When ordered Ba$_{0.5}$Ca$_{0.5}$Se$_{0.5}$S$_{0.5}$ (P1) is calculated with N12-SX, the energy of mixing from BaCaS2 and BaCaSe2 in the R-3m structure is 7.567 meV/atom.